the N-terminated rock-salt TaN(111) / fcc Ir(111) junction (listed from the bottom up, matched at 3:4 surface cells, strained by up to 0.5%, each crystal's close-packed rows turned from the last one's by 30°) was studied in r2SCAN (remark: an idealized interface; a layer is distorted or partly rebuilt), where its interlayer spacing (between the lower TaN and the upper Ir) equals 2.73 Å, its minimum N-Ir distance between the bottom TaN layer and the top Ir layer equals 3.36 Å and its minimum Ta-Ir distance between the bottom TaN layer and the top Ir layer equals 2.48 Å.